Calculated properties

Formula  Space group  Case  Functional  Remark  Result
FePd2Cu  P4/mmm, tetragonal  -0.75% uniaxial strain along [001]  r2SCAN+rVV10  -  density of electronic states g(E) within roughly 0.2 eV on either side of the Fermi level 0.575 states/eV per atom; mean Fermi speed 4.987 10⁵ m/s; DOS spin polarization near E_F -57.49 %; largest on-site spin moment 3.356 μB; strain energy 0.121 meV/atom; uniaxial stress σ (positive in tension) -0.383 GPa
ZrCo3B  Pm-3m, cubic  -  LDA  -  density of electronic states g(E) within roughly 0.2 eV on either side of the Fermi level 0.173 states/eV per atom; G_H 110.8 GPa; polycrystalline Young's modulus (Hill) 289.2 GPa; elastic constant C11 477.5 GPa; elastic constant C12 131.7 GPa; elastic constant C44 81.64 GPa
TiPt2Se4Te2  P-3m1, trigonal  +1% uniaxial strain along [11-20]  rVV10  -  density of electronic states g(E) within roughly 0.2 eV on either side of the Fermi level 0.405 states/eV per atom; DOS spin polarization near E_F 52.76 %; largest on-site spin moment 0.319 μB; strain energy 0.685 meV/atom; uniaxial stress σ (positive in tension) 0.894 GPa
Nb2Ru  I4/mcm, tetragonal  -  HISS  -  density of electronic states g(E) within roughly 0.2 eV on either side of the Fermi level 0.614 states/eV per atom
Cu6Zn2N  P4/mmm, tetragonal  -  PBEsol  -  density of electronic states g(E) within roughly 0.2 eV on either side of the Fermi level 0.266 states/eV per atom; G_H 51.04 GPa; polycrystalline Young's modulus (Hill) 136.7 GPa; elastic constant C11 261.8 GPa; elastic constant C12 102.6 GPa; elastic constant C13 105.5 GPa
Y3IrZn2Al3  P-62m  -  SCAN  -  density of electronic states g(E) within roughly 0.2 eV on either side of the Fermi level 0.829 states/eV per atom
Cu4SnTe4  I-42m, tetragonal  -  r²SCAN  -  density of electronic states g(E) within roughly 0.2 eV on either side of the Fermi level 0.383 states/eV per atom
ZnPd2Cu  Fm-3m, cubic  -  WC  -  density of electronic states g(E) within roughly 0.2 eV on either side of the Fermi level 0.176 states/eV per atom; mean Fermi speed 9.458 10⁵ m/s
ZrTiSb  P4/nmm  -  HSE12s  -  density of electronic states g(E) within roughly 0.2 eV on either side of the Fermi level 0.510 states/eV per atom
Pd5AuIn2  I4/mmm  -  r²SCAN  doubtful: the average over energy may be far from the value at the Fermi level itself, and can even change the other way  density of electronic states g(E) within roughly 0.2 eV on either side of the Fermi level 0.433 states/eV per atom
VNi  P2_1/m, monoclinic  +0.8% uniaxial strain along [010]  HSE12s  -  density of electronic states g(E) within roughly 0.2 eV on either side of the Fermi level 0.846 states/eV per atom; mean Fermi speed 3.586 10⁵ m/s; strain energy 0.705 meV/atom; uniaxial stress σ (positive in tension) 2.168 GPa
Na2Pt3Te4  Fmmm  -  SCAN  -  density of electronic states g(E) within roughly 0.2 eV on either side of the Fermi level 0.199 states/eV per atom